Computed values

Within r2SCAN molecular dynamics, one impact of a neutral 50 eV Ar atom on F-modified Si(100) (13.5 F nm⁻² added to the bare p(2×2) buckled-dimer reconstruction) (incident at 55° from the normal, on a line that passes 1.98 Å from F 1.0 Å above the top and 0.81 Å from F 0.9 Å above the top, slab at 0 K) (remark: not checked against measurements; the slab is thin for this impact; one trajectory, not a mean) is found to have a kinetic energy retained by the reflected argon of 9.33 eV, a retained energy fraction of reflected Ar of 18.7 %, an outgoing angle of the reflected argon atom with respect to the surface normal of 54 degrees and a total scattering angle of reflected Ar with respect to the incident beam direction of 75 degrees.